Simulation summary

| compound | symmetry | method | result |
|---|---|---|---|
| orthorhombic (NH₄)₂TiF₅ | Pnma | r2SCAN+U+rVV10 | number of 2p electrons per fluorine atom in filled states 5.7; DOS-weighted average of E − E_VBM over occupied F 2p states -5.55 eV |
| monoclinic Sr-Ir-Sn compound Sr₂Ir₂Sn | C2/c | r2SCAN | strontium electric field gradient (V_zz) 9.23 ×10²¹ V/m²; EFG asymmetry parameter η at the Sr site 0.78; absolute value of the nuclear quadrupole coupling constant of strontium 68.1 MHz; maximum strontium nuclear quadrupole resonance (NQR) frequency 10.8 MHz; tin electric field gradient (V_zz) -16.6 ×10²¹ V/m²; EFG asymmetry parameter η at the Sn site 0.21 |
| SrLa2Mg | P4mm | r2SCAN | plasma energy ħω_p 2.73 eV; root-mean-square Fermi velocity 3.24 ×10⁵ m/s; ρλ 22.7 ×10⁻¹⁶ Ω m²; minimum plasma frequency 2.71 eV; maximum Drude plasma frequency 2.74 eV; resistivity scaling figure of merit ρλ for the best axis 22.4 ×10⁻¹⁶ Ω m² |
| Y2Co3Ga9 | Cmcm | r2SCAN | plasma energy ħω_p 2.90 eV; root-mean-square Fermi velocity 3.78 ×10⁵ m/s; ρλ 23.7 ×10⁻¹⁶ Ω m²; minimum plasma frequency 2.19 eV; maximum Drude plasma frequency 3.26 eV; resistivity scaling figure of merit ρλ for the best axis 19.1 ×10⁻¹⁶ Ω m² |
| orthorhombic sodium ytterbium tantalum oxide NaYb₂TaO₆ | Pmn2₁ | r2SCAN | number of 2p electrons per oxygen atom in filled states 4.9; DOS-weighted average of E − E_VBM over occupied O 2p states -2.45 eV |
| α-MnC₂O₄·2H₂O | - | r2SCAN+U+rVV10 | average net Bader charge per Mn atom 1.60 e; average net Bader charge per H atom 0.64 e; average net Bader charge per C atom 1.75 e; average net Bader charge per O atom -1.27 e |
| monoclinic Ba-Pd-Au compound Ba₃Pd₂Au₄ | C2/m | r2SCAN | number of 5p electrons per barium atom in filled states 6.0; centroid of the occupied Ba 5p PDOS (E_F = 0) -13.71 eV; number of 4d electrons per palladium atom in filled states 9.6; centroid of the occupied Pd 4d PDOS (E_F = 0) -2.19 eV; number of 5d electrons per gold atom in filled states 9.8; centroid of the occupied Au 5d PDOS (E_F = 0) -4.35 eV |
| cubic Cs₂NaPuAt₆ | Fm3̄m | r2SCAN+rVV10 | calculated VBM–CBM gap 0.0 eV |
| orthorhombic palladium gold antimonide Pd₆Au₅Sb | Immm | r2SCAN | bare intraband plasma frequency ħω_p 5.05 eV; minimum unscreened plasma energy over polarizations 4.69 eV; −ε′/ε″ (633 nm) 0.51; solar energy absorption of an opaque layer 35 %; visible light transmittance of a 10 nm film 29 %; spectral extent of optical hyperbolicity 0.00 eV |
| tetragonal scandium hafnium cobalt boride Sc₂HfCo₅B₂ | P4/mbm | r2SCAN | number of 3d electrons per scandium atom in filled states 1.9; centroid of the occupied Sc 3d PDOS (E_F = 0) -2.40 eV; number of 5d electrons per hafnium atom in filled states 3.2; centroid of the occupied Hf 5d PDOS (E_F = 0) -2.59 eV; number of 3d electrons per cobalt atom in filled states 7.9; centroid of the occupied Co 3d PDOS (E_F = 0) -2.20 eV |
| Mg5(BO3)3F | Pnma | r2SCAN | number of 2p electrons per boron atom in filled states 1.0; DOS-weighted average of E − E_VBM over occupied B 2p states -4.37 eV; number of 2p electrons per oxygen atom in filled states 5.2; DOS-weighted average of E − E_VBM over occupied O 2p states -2.54 eV; number of 2p electrons per fluorine atom in filled states 5.8; DOS-weighted average of E − E_VBM over occupied F 2p states -4.08 eV |
| tetragonal Rb₂PaI₅Cl | I4mm | r2SCAN+rVV10 | DOS-weighted average of E − E_VBM over occupied I 5p states -2.81 eV; number of 3p electrons per chlorine atom in filled states 5.3; DOS-weighted average of E − E_VBM over occupied Cl 3p states -4.13 eV |